r2SCAN run on Te in place of Si at the interface of C54-TiSi2(010) on Si(001), 1.35×10¹⁴ per cm² (remark: a nearly equal site gives another shift; an idealized interface; this method failed its lab check) finished: electron barrier = 0.25 eV, hole barrier = 0.53 eV
r²SCAN with HSE06 band edges run on ZrVSi on InAlAs₂(001) (remark: this method failed its lab check) finished: electron barrier = 0.58 eV, hole barrier = 0.78 eV
r²SCAN+rVV10 with HSE06 band edges run on cubic HfO₂(111)/trigonal La₂O₃(0001) finished: valence offset (film less substrate) = -1.34 eV, conduction offset (film less substrate) = -1.19 eV
r²SCAN+rVV10 run on RhTe₂–1L-PtTe₂ interface finished: unrelaxed work of separation = 0.553 J/m², spacing = 2.935 Å, work function of the contact = 5.180 eV, change of vacuum level on adding the sheet = -0.486 eV
r²SCAN+rVV10 run on film of NaCl-type ThGe(100) on orthorhombic NiSi(111) finished: work of separation = 2.76 J/m², shortest distance across = 2.32 Å, contact potential = -0.59 eV
r²SCAN+rVV10 with HSE06 band edges run on orthorhombic Mo₂C(010)/hexagonal GaN(101̄0) interface (remark: this method failed a lab check: a barrier's change between two metals on one substrate) finished: electron barrier = 0.70 eV, hole barrier = 2.50 eV
r²SCAN+rVV10 run on film of cubic Nb₃Sn(100) on cubic MnSe(100) finished: shortest distance across = 2.80 Å, interface dipole = 0.62 eV
r²SCAN+rVV10 with HSE06 band edges run on F-43m ZnS(110) on I-42d CuAlS2(110) (remark: this method missed its lab check) finished: conduction offset (film less substrate) = -0.38 eV
r²SCAN+rVV10 with HSE06 band edges run on Ga₂O₃(010) (β-gallia type) covered by CuPd(110) finished: electron barrier = 1.49 eV
r²SCAN+rVV10 run on film of cubic YP(100) on sillenite Bi₁₂GeO₂₀(110) (remark: this method failed a lab check: work of separation) finished: work of separation = 0.87 J/m²
r²SCAN+rVV10 with HSE06 band edges run on rhombohedral Pt₃Te₄(0001)/rhombohedral RbTbSe₂(101̄4) interface (remark: this method failed a lab check: a barrier's change between two metals on one substrate; 4f levels left out) finished: electron barrier = 1.71 eV, hole barrier = 0.83 eV
r²SCAN+rVV10 run on film of cubic BaF₂(111) on monoclinic Bi₂In₄S₉(001) finished: work of separation = 0.51 J/m², shortest distance across = 2.14 Å, interface dipole = -1.24 eV
r²SCAN+rVV10 run on fluorite-type CeO₂(111) covered by NiAl(110) finished: spacing = 1.39 Å
r²SCAN with HSE06 band edges run on Fe on α-Ga₂O₃(0001) (remark: this method failed its lab check) finished: electron barrier = 1.05 eV, hole barrier = 3.57 eV
r²SCAN+rVV10 with HSE06 band edges run on Fm-3m TaC(100) on Pmn21 AgCd2GaS4(100) (remark: this method failed a lab check: a barrier's change between two metals on one substrate) finished: electron barrier = 0.71 eV, hole barrier = 1.52 eV
r²SCAN+rVV10 with HSE06 band edges run on cubic PbTe(110)/orthorhombic Ag₂O₃(110) finished: valence offset (film less substrate) = 1.47 eV
r²SCAN+rVV10 with HSE06 band edges run on WC-type ZrTe(101̄1)/tetragonal LaOF(101) interface (remark: this method failed a lab check: a barrier's change between two metals on one substrate) finished: electron barrier = 1.96 eV, hole barrier = 4.43 eV
r²SCAN+rVV10 run on film of tetragonal InGaAs₂(112) [zincblende (110)] on tetragonal ZnSnAs₂(110), coincidence cell 2 finished: work of separation = 1.53 J/m², shortest distance across = 2.44 Å, interface dipole = -0.08 eV
r²SCAN with HSE06's opening run on SiO₂(amorphous)/HfO₂(largely crystalline) with a layer of 75% Sr–25% V mixed oxide (remark: a learned potential made the glass) finished: calculated slab gap = 3.535 eV
r2SCAN run on Zn₃Ta on top of amorphous HfO₂ (remark: a learned potential made the glass) finished: work function of the parted electrode = 4.060 eV, unrelaxed work of separation = 1.204 J/m²
r²SCAN+rVV10 run on molybdenum disilicide-type WSi₂(110) covered by Ga(010) finished: work of separation = 2.38 J/m², work of adhesion (at most twice the metal's surface energy) = 2.38 J/m², spacing = 2.22 Å
a dielectric-dependent hybrid + SOC run on Sr0.5Pb0.5ZrO3/BiScO3 on BiScO3(001) finished: hole barrier from the first layer into the second = 0.125 eV, calculated first layer's gap = 4.115 eV, calculated second layer's gap = 3.488 eV
r²SCAN with HSE06 band edges run on Nb₃Ge on O-terminated diamond(110) (remark: this method failed its lab check) finished: electron barrier = 3.63 eV, hole barrier = 1.66 eV
a dielectric-dependent hybrid + SOC run on interface of Ca₀.₅Sr₀.₅SnO₃ with Pb₀.₅Ba₀.₅HfO₃, (001) orientation, at the in-plane lattice constant of PrScO₃ finished: hole barrier from the first layer into the second = -1.187 eV, calculated first layer's gap = 4.485 eV, calculated second layer's gap = 3.961 eV